First-principles data

| Formula | Symmetry | Case | Method | Result |
|---|---|---|---|---|
| Ag2HfMoF12 | Cmmm | - | rev-vdW-DF2 | longest Ag–neighbour distance in the first coordination sphere 2.474 Å |
| monoclinic Ag1 Cu1 In1 Sn1 | Pm | at 3 GPa | DFT (PBEsol) | longest Ag–neighbour distance in the first coordination sphere 3.307 Å; relative change in volume ΔV/V_0 -3.735 % |
| orthorhombic Ag3 Au1 Cu2 Sn2 | Amm2 | at 5 GPa | DFT (PBEsol) | longest Ag–neighbour distance in the first coordination sphere 2.960 Å; relative change in volume ΔV/V_0 -4.022 % |
| monoclinic Ag1 Au2 Co1 Sn4 | P2/m | uniaxial strain ∥ [010]: -0.5% | DFT (PBEsol) | longest Ag–neighbour distance in the first coordination sphere 2.825 Å; average lateral strain 0.199 % |
| monoclinic Ag2 Cu1 Sn1 | P21/m | (001) biaxial strain, ε = +1% | DFT (PBEsol) | longest Ag–neighbour distance in the first coordination sphere 3.118 Å; lattice strain perpendicular to the (001) planes -1.695 % |
| orthorhombic Ag6 Sb1 Sn1 | Pmm2 | (001) biaxial strain, ε = +2% | DFT (PBEsol) | longest Ag–neighbour distance in the first coordination sphere 3.084 Å; lattice strain perpendicular to the (001) planes -2.341 % |
| monoclinic Ag5 Cu1 Sn2 | Pm | uniaxial strain ∥ [001]: -1% | DFT (PBEsol) | longest Ag–neighbour distance in the first coordination sphere 3.025 Å |
| orthorhombic Ag3 Cu3 In2 | Pmm2 | uniaxial strain ∥ [100]: -1% | DFT (PBEsol) | longest Ag–neighbour distance in the first coordination sphere 3.309 Å; average lateral strain 0.418 % |
| orthorhombic Ag6 Cu6 Sb1 Sn3 | Pmm2 | (001) biaxial strain, ε = -1.5% | DFT (PBEsol) | longest Ag–neighbour distance in the first coordination sphere 3.172 Å; lattice strain perpendicular to the (001) planes 2.636 % |
| orthorhombic Ag3 Pd3 Sn2 | Pmm2 | (100) biaxial strain, ε = -1.6% | DFT (r2SCAN) | longest Ag–neighbour distance in the first coordination sphere 2.980 Å; lattice strain perpendicular to the (100) planes 1.696 % |
| AgCuS | Cmcm | +0.75% biaxial strain in the (100) plane | DFT (PBEsol) | longest Ag–neighbour distance in the first coordination sphere 2.416 Å |
| orthorhombic Ag3 Al4 Cu3 La2 | Amm2 | uniaxial strain ∥ [010]: -0.8% | DFT (r2SCAN) | longest Ag–neighbour distance in the first coordination sphere 3.286 Å; average lateral strain 0.243 % |
| monoclinic Ag1 Cu5 Sn2 | Pm | (010) biaxial strain, ε = +1% | DFT (PBEsol) | longest Ag–neighbour distance in the first coordination sphere 2.987 Å; lattice strain perpendicular to the (010) planes -1.108 % |
| Li2AgAuPd2O4 | Pmm2 | +1% biaxial strain in the (100) plane | DFT (PBE) | longest Ag–neighbour distance in the first coordination sphere 2.266 Å; lattice strain perpendicular to the (100) planes -0.588 % |
| orthorhombic AgAlTe2 (silver aluminum telluride) | Amm2 | at 0.5 GPa | PBE+D3(BJ) | longest Ag–neighbour distance in the first coordination sphere 2.936 Å; relative change in volume ΔV/V_0 -1.450 % |
| orthorhombic Ag11 Cu1 Sn4 | Fmm2 | - | DFT (r2SCAN) | longest Ag–neighbour distance in the first coordination sphere 3.090 Å |
| monoclinic Ag1 Cu4 | C2/m | (100) biaxial strain, ε = +1% | DFT (r2SCAN) | longest Ag–neighbour distance in the first coordination sphere 2.707 Å; lattice strain perpendicular to the (100) planes -1.488 % |
| orthorhombic Ag4 Al1 Cu3 | Pmm2 | - | DFT (r2SCAN) | longest Ag–neighbour distance in the first coordination sphere 2.867 Å |
| monoclinic Ag3 Ir2 Li1 O6 | C2/m | uniaxial strain ∥ [010]: -1% | DFT (PBE) | longest Ag–neighbour distance in the first coordination sphere 2.131 Å; average lateral strain 0.287 % |
| orthorhombic Ag6 Sn1 Zn1 | Pmm2 | at 10 GPa | DFT (r2SCAN) | longest Ag–neighbour distance in the first coordination sphere 2.956 Å; relative change in volume ΔV/V_0 -7.951 % |
| monoclinic Ag1 F4 Li1 | P21/c | uniaxial strain ∥ [100]: +4.5% | DFT (PBEsol) | longest Ag–neighbour distance in the first coordination sphere 1.933 Å; average lateral strain -1.378 % |
| orthorhombic Ag1 As2 Cu1 S2 | Pmn21 | - | DFT (PBEsol) | longest Ag–neighbour distance in the first coordination sphere 2.524 Å |
| orthorhombic Ag1 Co3 | Pmmm | (001) biaxial strain, ε = -3% | DFT (PBEsol) | longest Ag–neighbour distance in the first coordination sphere 2.803 Å; lattice strain perpendicular to the (001) planes 4.462 % |
| Pd2HgAg | C2/m | +2% biaxial strain in the (010) plane | DFT (PBE) | longest Ag–neighbour distance in the first coordination sphere 2.958 Å; lattice strain perpendicular to the (010) planes -2.078 % |
| orthorhombic Ag2 Au1 In2 | Aea2 | at 2 GPa | DFT (r2SCAN) | longest Ag–neighbour distance in the first coordination sphere 3.157 Å; relative change in volume ΔV/V_0 -2.618 % |
| monoclinic Ag1 Al1 | Pm | (001) biaxial strain, ε = -1.5% | DFT (r2SCAN) | longest Ag–neighbour distance in the first coordination sphere 2.952 Å; lattice strain perpendicular to the (001) planes 1.533 % |
| sylvanite AuAgTe4 | - | (100) biaxial strain, ε = -3% | DFT (PBEsol) | longest Ag–neighbour distance in the first coordination sphere 3.013 Å; lattice strain perpendicular to the (100) planes 2.193 % |
| orthorhombic Ag1 Al1 Cu1 Pt1 | Pmmm | (001) biaxial strain, ε = +1% | DFT (PBEsol) | longest Ag–neighbour distance in the first coordination sphere 2.811 Å |
| orthorhombic Ag1 Au2 Hf1 Zr5 | Fmm2 | - | DFT (r2SCAN) | longest Ag–neighbour distance in the first coordination sphere 3.221 Å |
| monoclinic Ag1 Cu2 Ni1 | P21/m | (010) biaxial strain, ε = -3% | DFT (PBEsol) | longest Ag–neighbour distance in the first coordination sphere 2.735 Å; lattice strain perpendicular to the (010) planes 3.648 % |
| epsilon-Ag2V4O11 | C2/m | -1.5% uniaxial strain along [001] | DFT (PBE) | longest Ag–neighbour distance in the first coordination sphere 2.419 Å; average lateral strain 0.442 % |
| MoAg | Cmmm | -0.8% biaxial strain in the (001) plane | DFT (PBEsol) | longest Ag–neighbour distance in the first coordination sphere 2.933 Å; lattice strain perpendicular to the (001) planes 0.816 % |